Computed values

| Crystal | Symmetry | Case | Functional | Result |
|---|---|---|---|---|
| Sn₃CGe₂ | I4̄m2, no. 119 | - | r²SCAN | density of states within about 0.2 eV of the Fermi level 0.101 states/eV per atom |
| B₄N₃P | P3m1, no. 156 | - | HSE | density of states within about 0.2 eV of the Fermi level 0.044 states/eV per atom |
| In₃GaN₂Sb₂ | C2/m, no. 12 | - | DFT-LDA | density of states within about 0.2 eV of the Fermi level 0.220 states/eV per atom |
| HfPdCu4 | F-43m | - | GGA-PBEsol | density of states within about 0.2 eV of the Fermi level 0.458 states/eV per atom; shear modulus (Hill average) 71.27 GPa; Young's modulus (Hill average) 188.9 GPa; elastic constant C11 278.8 GPa; elastic constant C12 130.8 GPa; elastic constant C44 69.50 GPa |
| VAg | P4/nmm, no. 129 | - | r²SCAN | density of states within about 0.2 eV of the Fermi level 0.886 states/eV per atom |
| NbW₅ | P3̄m1, no. 164 | - | LAK | density of states within about 0.2 eV of the Fermi level 0.320 states/eV per atom |
| ScPtSn | F-43m | - | DFT-LDA | density of states within about 0.2 eV of the Fermi level 0.916 states/eV per atom; mean Fermi velocity 3.406 10⁵ m/s |
| Ta₄Al | I4/m, no. 87 | - | WC | density of states within about 0.2 eV of the Fermi level 0.896 states/eV per atom |
| ZrPtNiZn | I-4m2 | - | HSEsol | density of states within about 0.2 eV of the Fermi level 0.499 states/eV per atom; mean Fermi velocity 5.716 10⁵ m/s |
| TaSi₂C₃ | I4̄m2, no. 119 | - | optB88-vdW | density of states within about 0.2 eV of the Fermi level 0.372 states/eV per atom |
| ZrNiSi₄ | R3̄m, no. 166 | fixed TiNiSi₄ cell | LDA (VWN) | density of states within about 0.2 eV of the Fermi level 0.250 states/eV per atom |
| Al₅N₂P₂As | R3m, no. 160 | - | r2SCAN+SOC | density of states within about 0.2 eV of the Fermi level 0.026 states/eV per atom |
| Mg4CuTl | I422 | - | r²SCAN | density of states within about 0.2 eV of the Fermi level 0.355 states/eV per atom |
| ZnGa₃Si₄ | Imm2, no. 44 | fixed ZnGa₃Al₄ cell | v2-sregTM | density of states within about 0.2 eV of the Fermi level 0.388 states/eV per atom |
| Pd₇Ga | Fm3̄m, no. 225 | - | DFT-LDA | density of states within about 0.2 eV of the Fermi level 1.383 states/eV per atom |
| InGaAsSb | R3m, no. 160 | - | DFT-LDA | density of states within about 0.2 eV of the Fermi level 0.114 states/eV per atom |